Calculated properties

With PET-OMAD-S (machine-learned potential), we obtain for Ta2MoZnGa (Pmc2_1, no. 26) an elastic Debye temperature θD of 368.2 K.
Calculations on Ru2Ge (Pnma, no. 62) with PET-OMat-S (machine-learned potential) yield an elastic Debye temperature θD of 389.1 K.
With HSE, we obtain for CaMgF4 (I4_1md, no. 109) an elastic Debye temperature θD of 440.7 K.
Calculations on Hf4Fe2PdPtSb4 (I-4, no. 82) with r²SCAN yield an elastic Debye temperature θD of 313.6 K.
Calculations on Zn3Cd3S4Se2 (P1) with Stillinger-Weber (force field) yield an elastic Debye temperature θD of 315.0 K.
Calculations on ZrTiGe2O8 (I-4, no. 82) with r²SCAN yield an elastic Debye temperature θD of 584.3 K.
With r²SCAN, we obtain for Sr3AsSb (Pmmn, no. 59) an elastic Debye temperature θD of 223.4 K.
Calculations on W4B3 (C2/m, no. 12) with GGA-PBEsol yield an elastic Debye temperature θD of 466.1 K.
With GGA-PBEsol, we obtain for Mg5SSe4 (I-4, no. 82) an elastic Debye temperature θD of 257.2 K.
With LDA, we obtain for Ni4MnFe3 (I4/mmm, no. 139) an elastic Debye temperature θD of 547.9 K.
With GGA-PBEsol, we obtain for SnZrPtSTe4Se (Cm, no. 8) an elastic Debye temperature θD of 183.1 K.
Calculations on Hf2ZrSnO8 (P-42m, no. 111) with GGA-PBEsol yield an elastic Debye temperature θD of 389.8 K.
Calculations on Ca2Hf3O8 (C2/m, no. 12) with GGA-PBEsol yield an elastic Debye temperature θD of 392.3 K.
With GGA-PBEsol, we obtain for CsKS (P4/nmm, no. 129) an elastic Debye temperature θD of 156.4 K.
Calculations on Pd4Te (P-421c) with GGA-PBEsol yield an elastic Debye temperature θD of 221.1 K.
With GGA-PBEsol, we obtain for Sc6PAs5 (C2/m) an elastic Debye temperature θD of 427.8 K.
Calculations on Sc3Te (Cmcm, no. 63) with GGA-PBEsol yield an elastic Debye temperature θD of 332.4 K.
Calculations on Sc2ZrO (Cmmm, no. 65) with HSE yield an elastic Debye temperature θD of 478.3 K.
With r²SCAN, we obtain for TiNiCuAl (Imm2) an elastic Debye temperature θD of 475.1 K.
With GGA-PBEsol, we obtain for Ti4CN3 (P2/c, no. 13) an elastic Debye temperature θD of 958.8 K.
Calculations on CsKPtTe2 (Imm2) with HISS yield an elastic Debye temperature θD of 119.9 K.
Calculations on Ca4GeTe4Se (I4, no. 79) with PET-OMAD-S (machine-learned potential) yield an elastic Debye temperature θD of 246.0 K.
Calculations on NaLiBe2P2 (P-3m1) with r²SCAN yield an elastic Debye temperature θD of 626.3 K.
With GGA-PBEsol, we obtain for Nb4Ru5Ir (P-1, no. 2) an elastic Debye temperature θD of 399.4 K.
With GGA-PBEsol, we obtain for Cs2CdGeTe4 (I-42m, no. 121) an elastic Debye temperature θD of 117.2 K.
Calculations on In3Te2SeS (P-1, no. 2) with PET-OMat-S (machine-learned potential) yield an elastic Debye temperature θD of 189.3 K.
Calculations on BaVAsO6 (P312, no. 149) with GGA-PBEsol yield an elastic Debye temperature θD of 406.5 K.
With GGA-PBEsol, we obtain for Au5Cu4Ga2 (C2/m, no. 12) an elastic Debye temperature θD of 192.1 K.
With GGA-PBEsol, we obtain for Sc6SiSe5 (C2/m, no. 12) an elastic Debye temperature θD of 390.7 K.
With GGA-PBEsol, we obtain for Ba3Au4Cu2 (C2/m, no. 12) an elastic Debye temperature θD of 167.9 K.
With GGA-PBEsol, we obtain for BaGeP2 (I-42d, no. 122) an elastic Debye temperature θD of 260.1 K.
With PET-OMAD-S (machine-learned potential), we obtain for LuInTeSe (Cm, no. 8) an elastic Debye temperature θD of 147.8 K.